Calculations on V_Al in alpha-Al2O3 (R-3c) (charge 0, spin 3/2, about C3 symmetry, nucleus: Al with 6 O at 1.85 to 1.97 Å, 4.0 Å from the atom with the most spin, mean of 3 alike) with r²SCAN on HSE06 geometries (remark: the ground state is unsure) yield a quadrupole coupling constant C_Q(²⁷Al) of 2.54 MHz and a local spin population from Voronoi analysis of 0.006 electrons.
Calculations on C_N in AlN (charge +1, spin 1, about C1 symmetry, nucleus: Al with 3 N at 1.84 to 1.87 Å and 1 C at 2.04 Å, 2.04 Å from the atom with the most spin) with PBEsol on HSE06 geometries yield a quadrupole coupling constant C_Q(²⁷Al) of 8.25 MHz and a local spin population from Voronoi analysis of 0.049 electrons.